Q: What does r2SCAN+rVV10 with HSE06 band edges give for a titanium dioxide (112) [I41/amd]/tetragonal silver pertechnetate (001) junction?
A: The valence band step from the substrate to the film is 0.180 eV and the conduction band step from the substrate to the film is 1.26 eV.

Task: estimate the r2SCAN+rVV10 with HSE06 band edges result for a cubic potassium fluoride (100)/rhombohedral strontium cyanamide (01-12) junction.
Answer: valence band step from the substrate to the film -3.96 eV and conduction band step from the substrate to the film 0.0287 eV

Q: What does r2SCAN+rVV10 with HSE06 band edges give for a tetragonal tin monoxide (001)/orthorhombic Bi2Al4O9(010) junction?
A: The valence band step from the substrate to the film is 2.07 eV and the conduction band step from the substrate to the film is -1.54 eV.

Task: estimate the r2SCAN+rVV10 with HSE06 band edges result for a rhombohedral rubidium iodate (11-20)/rhombohedral cadmium cyanamide (01-12) junction.
Answer: valence band step from the substrate to the film -1.37 eV and conduction band step from the substrate to the film -1.38 eV

Task: estimate the r2SCAN+rVV10 with HSE06 band edges result for a cubic zinc selenide (110)/tetragonal SrAu2O4(110) junction.
Answer: valence band step from the substrate to the film 1.46 eV and conduction band step from the substrate to the film 0.673 eV

Task: estimate the r2SCAN+rVV10 with HSE06 band edges result for a cubic barium selenide (100)/cubic cesium lead fluoride (100) junction, lattice match 3.
Answer: valence band step from the substrate to the film 0.366 eV and conduction band step from the substrate to the film 0.272 eV

Task: estimate the r2SCAN+rVV10 with HSE06 band edges result for a cubic sodium oxide (111)/rhombohedral Ba3As2O8(0001) junction.
Answer: valence band step from the substrate to the film 1.25 eV and conduction band step from the substrate to the film -1.43 eV

Q: What does r2SCAN+rVV10 with HSE06 band edges give for Fm-3m PbTe(111) on P-421m BaS3(101)?
A: The valence band step from the substrate to the film is 1.21 eV and the conduction band step from the substrate to the film is -0.856 eV.